Computed values

crystal  space group  functional  result
Zn5HgO6  C2/m  HSE06  mean distance from Zn to its 6 nearest neighbours 2.169 Å
MgZn5GeO8  Immm  r2SCAN  mean distance from Zn to its 6 nearest neighbours 2.129 Å
CaZnVO4  Imma  r2SCAN  mean distance from Zn to its 6 nearest neighbours 2.234 Å
Ba3Pt3AlZn2In3  Cm  r2SCAN  mean distance from Zn to its 6 nearest neighbours 2.729 Å; mean distance from Al to its 6 nearest neighbours 2.708 Å
Zn2Sb2O7  C2/m  r2SCAN  mean distance from Zn to its 6 nearest neighbours 2.232 Å
Mg2AgZnHg2  C2/m  r2SCAN  mean distance from Zn to its 6 nearest neighbours 2.702 Å; mean distance from Hg to its 6 nearest neighbours 2.808 Å
LaZnHfAs3  P21/m  r2SCAN  mean distance from Zn to its 6 nearest neighbours 2.597 Å